Computed values

Compound	Symmetry	Method	Remark	Energy of formation [eV per atom]
Ni2CuSn	I4/mmm	DFT-HSE06	doubtful: it includes the strain energy of another functional's geometry	-0.2
In3Al2As4Sb	Imm2	DFT-r2SCAN	-	-0.4
LiNCO	Cmcm	RPA@r2SCAN	-	-0.3
MnP-type TeZr	-	OFR2	-	-1.0
cubic AlIrMgTi	F-43m	DFT-PBEsol	-	-0.6
Sc2Se3	R-3	r2SCAN+D3(BJ)	-	-2.0
tetragonal Ag3O4U	I4/mmm	DFT-HSE06	-	-1.5
triclinic AlAs4Ga3Mg4O4	P1	DFT-HSE06	-	-1.4
monoclinic AsIrSb	P2_1/c	DFT-PBEsol	-	-0.5
rhombohedral N2Sc2Zr	R-3m	DFT (LDA)	-	-1.9
monoclinic Ca2Ge3Mg2Si3	Pm	DFT-PBEsol	-	-0.2
tetragonal Ba3Cu2O5Sc2Se2	I4/mmm	DFT-HSE06	-	-2.5
RbKAs2F8	C2	DFT-r2SCAN	-	-2.6
orthorhombic BaGe4Pd2Si2Sr	Amm2	DFT-HSE06	doubtful: it includes the strain energy of another functional's geometry	-0.6
monoclinic RuTa5	C2/m	BEEF-vdW	-	-0.2
rhombohedral C2NbTi	R-3m	MS2	doubtful: it includes the strain energy of another functional's geometry	-0.8
FeNi4	I4/m	DFT (LDA)	-	0.0
hexagonal Pt3Ta4	P6/mmm	DFT-HSE06	doubtful: it includes the strain energy of another functional's geometry	-0.6
tetragonal AlMoNbW	P4mm	DFT-HSE06	-	0.0
cubic Pt5Y	F-43m	DFT-r2SCAN	-	-0.7
orthorhombic Ru4TaTi3	Pmmm	LAK	doubtful: it includes the strain energy of another functional's geometry	-0.8
Ga7P3As2Sb2	R3m	DFT-r2SCAN	-	-0.4
hexagonal H2Sc2SeTe	P-6m2	MS2	doubtful: it includes the strain energy of another functional's geometry	-1.2
monoclinic C2TaV2	C2/c	MACE-MPA-0 (machine-learned potential)	-	-0.6
trigonal C2CsPdRb	P3m1	DFT (LDA)	-	0.1
orthorhombic AlN4ScY2	Pmmm	r2SCAN+SOC	-	-1.6
hexagonal Ni2Zn3Zr	P6/mmm	PET-OMat-S (machine-learned potential)	-	-0.3
rhombohedral As4GaIn4Sb	R3m	mBEEF	-	-0.3
Sc2TiO5	Cmc21	r2SCAN+rVV10	-	-3.6
hexagonal GePtZn2	P6_3/mmc	BEEF-vdW	-	-0.2
rhombohedral Al2As6Ga5N	R3m	DFT-r2SCAN	-	-0.4
hexagonal GaLiPt	P6_3/mmc	PET-OMat-S (machine-learned potential)	-	-0.7